- amorphous In-Ga-Zn oxide (In:Ga:Zn = 5:1:3), O atom (bonded to 1 In, 1 Ga and 2 Zn; 3.71 Å from the defect) at an O vacancy (charge 0; the missing O was bonded to 3 In and 1 Zn; nearest metals Zn at 1.7 Å, In at 2.0 Å, In at 2.2 Å, In at 2.8 Å and Zn at 3.0 Å): DFT (r2SCAN) (remark: such values missed their lab check; a learned potential made the glass; it may ionize in a larger cell) ¹⁷O C_Q 2.24 MHz, quadrupole asymmetry parameter η 0.54
- (111)A-oriented GaAs with a clean 2×2 surface, reaction Zn(CH3)2(g) → ZnCH3* + CH3* (dissociative adsorption; ZnCH3 goes to the As atom and CH3 to the Ga atom) at two bonded surface atoms (bare Ga and bare As), surface supercell of 1.66 nm²: transition-state theory on rev-vdW-DF2//r2SCAN+rVV10 (remark: r2SCAN+rVV10 missed its lab check on barriers; a lower path may exist) log10 of the number of barrier crossings per second per free site from the gas at 1 Torr, 400 °C 1.2, log10 of the number of barrier crossings per second per free site from the gas at 1 Torr, 550 °C 1.3, log10 of the number of barrier crossings per second per free site from the gas at 1 Torr, 700 °C 1.4, log10(k/s⁻¹) from the adsorbed state at 400 °C 10.0, log10(k/s⁻¹) from the adsorbed state at 550 °C 10.4, log10(k/s⁻¹) from the adsorbed state at 700 °C 10.7
- θ-aluminium oxide (C2/m, no. 12), vacant aluminum site complexed with the hydrogen interstitial, charge +1, spin 3/2, on the Al site with 4 O at a mean 1.77 Å, about Cs symmetry, nucleus: H with 1 O at 0.96 Å, part of the defect, 6.31 Å from the atom with the most spin: DD-PBE0 on HSE06 geometries ¹H Fermi contact coupling 0.00 MHz, axial component b of the ¹H hyperfine tensor (with A∥ = a + 2b) 0.89 MHz, spin-up minus spin-down electron count in the atom's Voronoi cell 0.000 electrons
- CO* on Al/Ru-terminated RuAl(110): rev-vdW-DF2 (remark: this method missed its lab check) adsorption energy ΔE_ads (exothermic negative) -2.26 eV, energy of formation from CH4(g), H2O(g) and H2(g) 0.49 eV
- (101)-oriented alpha-cristobalite SiO2 with a silanol number of 4.9 OH/nm2 (all single silanols), reaction O-Zr(NEtMe)2(OH)* + H2O → O-Zr(NEtMe)(OH)2* + HNEtMe (co-reactant's ligand exchange; following O-H* + Zr(NEtMe)4 → O-Zr(NEtMe)3* + HNEtMe and then O-Zr(NEtMe)3* + H2O → O-Zr(NEtMe)2(OH)* + HNEtMe; the grafted Zr is bonded to one O and one OH of the surface), simulation cell of area 1.63 nm²: transition-state theory on RPBE//r2SCAN+rVV10 (remark: r2SCAN+rVV10 missed its lab check on barriers) log10 of the number of barrier crossings per second per free site from the gas at 1 Torr and 300 °C -1.0, log10 of the number of barrier crossings per second per free site from the gas at 1 Torr and 400 °C -0.7, log10(k/s⁻¹) from the adsorbed state at 100 °C 4.0, log10(k/s⁻¹) from the adsorbed state at 200 °C 5.6, log10(k/s⁻¹) from the adsorbed state at 300 °C 6.7, log10(k/s⁻¹) from the adsorbed state at 400 °C 7.4
- amorphous GeSe, one He atom, at one cell's bottleneck, centred 1.94 Å from the nearest atom of the undisturbed glass, closest contact He to Ge 2.47 Å, at the transition state: r2SCAN+rVV10 (remark: a learned potential made the glass) guest harm. vib. freq. (highest, glass fixed) 480 cm^-1, harmonic vibrational frequency of the guest's 2nd highest mode with the glass atoms frozen 320 cm^-1
- substitutional Mo at the W site in a freestanding 2H-WS2 monolayer under a tensile biaxial strain of 4%: rev-vdW-DF2 (remark: a lower bound, as the guest's own compounds aren't counted; not checked against measurements) E^f(q = 0) at the W-rich limit, Mo chemical potential set by bulk bcc Mo -0.22 eV, E^f(q = 0) at the S-rich limit, Mo chemical potential set by bulk bcc Mo -2.56 eV
- zinc(II) selenide (ZnSe), substitutional tin impurity at the zinc site, μ_tot(q = +2) = 0 μB, μ_tot(q = +1) = 1 μB: DD-r2SCAN configuration-coordinate difference ΔQ between the q = +2 and q = +1 equilibrium geometries 3.08 amu^½ Å, maximum displacement of any atom between the q = +2 and q = +1 geometries 0.14 Å